Q: What does DFT (r2SCAN) give for RuIrCo in P3m1?
A: The magnetic moment is 0.0 μB per atom.

Q: What does PET-OMat-S (machine-learned potential) give for CoCuAl2 intermetallic in P-6m2 (remark: without LO-TO splitting)?
A: The highest-frequency Γ mode without LO–TO splitting is 355 cm⁻¹.

Task: estimate the PBEsol+D3(BJ) result for tellurium tetrafluoride in P2_12_12_1.
Answer: m_h* (harmonic average over directions) 0.690 m₀

Q: What does DFT (LDA) give for Hf2NbMoN4 in P3m1 (+1.6% biaxial strain in the (0001) plane)?
A: The mean density of states in a window of roughly ±0.2 eV centred on E_F is 0.483 states/eV per atom, the energy difference ΔE with respect to the unstrained lattice is 8.663 meV/atom and the half-trace of the in-plane stress tensor (compression negative) is 7.860 GPa.

Task: estimate the PET-OMAD-S (machine-learned potential) result for In3Al2As2Sb3 in Imm2.
Answer: formation energy -0.1 eV per atom

Task: estimate the SevenNet-l3i5 (machine-learned potential) result for Ag2Cu2OS in Cmm2 (remark: doubtful: it relaxed to a cell whose proportions differ from the given one's by over 8%; without LO-TO splitting).
Answer: highest-frequency Γ mode without LO–TO splitting 524 cm⁻¹

Q: What does PET-OMat-S (machine-learned potential) give for ZrNbCN in P4/mmm (+2.4% biaxial strain in the (001) plane)?
A: The lowest optical phonon frequency at Γ (imaginary shown as negative) is 188.5 cm⁻¹.

Q: What does MACE-MPA-0 (machine-learned potential) give for IrNiSi4 in R-3m?
A: The formation energy is -0.4 eV per atom.